Computed values

## m-hafnium dioxide, Sn–N defect pair (SnHf–NO), ground-state structure at each charge state q
r2SCAN meta-GGA results
remark: not checked against measurements
relaxation volume (charge +1, Fermi level at the valence band top): 3.0 Å³
relaxation volume (charge +1, Fermi level at the conduction band bottom): 3.8 Å³
slope of the formation energy with tensile biaxial strain in the (001) plane (charge +1, Fermi level at the valence band top): 4 meV/%
slope of the formation energy with tensile strain under uniaxial stress along [100] (charge +1, Fermi level at the valence band top): 1 meV/%

## quartz (silicon dioxide) (#154), Mg–Ge defect pair (MgSi–GeSi), ground-state structure at each charge state q
DD-r2SCAN results
remark: not checked against measurements
relaxation volume (charge -1, Fermi level at the valence band top): 18.2 Å³
relaxation volume (charge -1, Fermi level at the conduction band bottom): -2.4 Å³

## hexagonal La2O3 (P-3m1), Zr on La's site next to a vacancy of La, in its lowest form at each charge
HSE06 hybrid DFT results
remark: not checked against measurements
relaxation volume (charge -2, Fermi level at the valence band top): 3.8 Å³
relaxation volume (charge -2, Fermi level at the conduction band bottom): 2.1 Å³
slope of the formation energy with tensile biaxial strain in the (001) plane (charge -2, Fermi level at the valence band top): -58 meV/%
slope of the formation energy with tensile strain under uniaxial stress along [100] (charge -2, Fermi level at the valence band top, minimum over orientations): -17 meV/%
slope of the formation energy with tensile strain under uniaxial stress along [100] (charge -2, Fermi level at the valence band top, maximum over orientations): -1 meV/%

## diamond cubic Si (Fd-3m), B on Si's site next to S on Si's site, in its lowest form at each charge
HSE06 hybrid DFT results
relaxation volume (charge +1, Fermi level at the valence band top): -11.6 Å³
relaxation volume (charge +1, Fermi level at the conduction band bottom): -14.4 Å³
slope of the formation energy with tensile biaxial strain in the (001) plane (charge +1, Fermi level at the valence band top): 89 meV/%
slope of the formation energy with tensile strain under uniaxial stress along [110] (charge +1, Fermi level at the valence band top, minimum over orientations): 2 meV/%
slope of the formation energy with tensile strain under uniaxial stress along [110] (charge +1, Fermi level at the valence band top, maximum over orientations): 81 meV/%

## wurtzite ZnO (P63mc), interstitial Br, in the lowest form on its migration path
HSE06 hybrid DFT results
remark: a rival form or path lies close; not checked against measurements
relaxation volume (charge -1, Fermi level at the valence band top): 25.1 Å³
relaxation volume (charge -1, Fermi level at the conduction band bottom): 22.5 Å³

## zinc-blende ZnS, vacancy–Cl defect pair (VS–ClS), ground-state structure at each charge state q
HSE06 hybrid DFT results
remark: energies and stresses disagree on it; not checked against measurements
relaxation volume (charge +1, Fermi level at the valence band top): -6.2 Å³
relaxation volume (charge +1, Fermi level at the conduction band bottom): 3.9 Å³

## corundum (aluminium oxide), C–C defect pair (CO–CAl), ground-state structure at each charge state q
HSE06 hybrid DFT results
remark: not checked against measurements
relaxation volume (charge 0): 3.1 Å³

## rock-salt titanium monocarbide, P substituting for Ti (PTi)
RPBE results
remark: not checked against measurements
relaxation volume: -2.9 Å³
slope of the formation energy with tensile biaxial strain in the (001) plane: 64 meV/%
slope of the formation energy with tensile strain under uniaxial stress along [100]: 26 meV/%

## Al5W (#182), vacancy–O defect pair (V_Al–O_i), vacancy on the 2b Al site, in a hole beside the vacant site
r2SCAN meta-GGA results
relaxation volume (216-site supercell): 4.8 Å³
distance from the defect atom to the nearest Al atom: 1.81 Å
distance from the O defect atom to the center of the vacant site: 2.37 Å

## zinc(II) selenide (ZnSe), vacancy–vacancy defect pair (VZn–VSe), ground-state structure at each charge state q
HSE06 hybrid DFT results
remark: not checked against measurements
relaxation volume (charge 0): 3.1 Å³
slope of the formation energy with tensile biaxial strain in the (001) plane (charge 0): -10 meV/%
slope of the formation energy with tensile strain under uniaxial stress along [110] (charge 0, minimum over orientations): -13 meV/%
slope of the formation energy with tensile strain under uniaxial stress along [110] (charge 0, maximum over orientations): 3 meV/%

## TiSi2 (Cmcm), interstitial N next to a vacancy of Ti
r2SCAN meta-GGA results
relaxation volume (216-site supercell): -1.1 Å³
distance from the defect atom to the nearest Si atom: 1.79 Å
distance from the N defect atom to the center of the vacant site: 1.52 Å
Bader charge of the N defect atom: -2.33 e

## cadmium(II) telluride (CdTe), vacancy–vacancy defect pair (VTe–VTe), ground-state structure at each charge state q
r2SCAN meta-GGA results
remark: not checked against measurements
relaxation volume (charge +2, Fermi level at the valence band top): 22.8 Å³
relaxation volume (charge +2, Fermi level at the conduction band bottom): 48.3 Å³
slope of the formation energy with tensile biaxial strain in the (001) plane (charge +2, Fermi level at the valence band top, minimum over orientations): -46 meV/%
slope of the formation energy with tensile biaxial strain in the (001) plane (charge +2, Fermi level at the valence band top, maximum over orientations): -33 meV/%
slope of the formation energy with tensile strain under uniaxial stress along [110] (charge +2, Fermi level at the valence band top, minimum over orientations): -33 meV/%
slope of the formation energy with tensile strain under uniaxial stress along [110] (charge +2, Fermi level at the valence band top, maximum over orientations): -10 meV/%